At the HSE06 ΔSCF on r2SCAN+rVV10 geometries level, a Sn atom (bonded to 3 Cl, and to 2 O of the surface) of intact adsorbed SnCl4 on bare, unpassivated (0001) surface of the α polymorph of Al₂O₃ (adsorbed at a surface density of 0.73 × 10¹⁴ per cm²) (remark: not checked against measurements; partly dissociated, with a bond stretched by over 18%; at best metastable, as a reacted form is lower; less sure, as electrons probably drifted into a level that the hole pulls down) shows a Sn 3d5/2 binding energy shift relative to Sn bonded to 4 Cl in gas-phase SnCl₄ of -2.16 eV.
According to r2SCAN, an In atom (with a share of the trapped electrons; neighbours O at 2.18, 2.22 and 2.24 Å; H at 2.45 Å; nearest metal Zn at 2.98 Å; 1.72 Å from the defect) at an O vacancy holding one H (charge -1; as H on metal; the missing O was bonded to 2 In and 1 Zn; nearest metals In at 1.7 Å, Zn at 1.8 Å, In at 2.6 Å, Zn at 2.8 Å and In at 3.0 Å) in amorphous In-Zn oxide (In:Zn = 1:5) (remark: such values missed their lab check, which had only other elements; a learned potential made the glass; it may ionize in a larger cell; metals trap two of the electrons, and in HSE06 such forms are almost never as stable as charge +1) has a ¹¹⁵In NMR quadrupolar coupling parameter C_Q of -272 MHz and an EFG tensor asymmetry of 0.44.
At the DD-PBE0 level, nitrogen incorporated in place of oxygen in an amorphous Ga-Zn-O network (Ga-to-Zn ratio of 1 to 1) (in place of an O atom that had three Ga nearest neighbors at 1.85, 1.86 and 1.87 Å) (remark: a learned potential made the glass; not checked against measurements, and a related check on crystals missed; one site in one model) shows an energy of reaction of ½N₂ with the oxygen vacancy of charge 0 to give a filled site of charge -1 (Fermi level at the bottom of the conduction band, negative if energetically favourable) of -0.76 eV and an energy of reaction of ½N₂ with the oxygen vacancy of charge +2 to give a filled site of charge -1 (Fermi level at the bottom of the conduction band, negative if energetically favourable) of -3.66 eV.
At the r2SCAN level, Ta substituting for Zr complexed with Hf substituting for Zr in monoclinic ZrO₂ (charge +1, atom: Ta with 7 O at 1.94 to 2.22 Å, part of the defect) shows a ground-state partial charge on tantalum from Bader analysis of 2.94 e.